First-principles data

Q: What does GGA-PBEsol give for C diffusion along the symmetrical [1-10] tilt boundary (Σ = 3, (112) boundary plane) in body-centred cubic Mo (remark: the same calculation in r2SCAN missed its lab check)?
A: The segregation energy from its most stable site in bulk Mo (negative if bound) is -1.33 eV.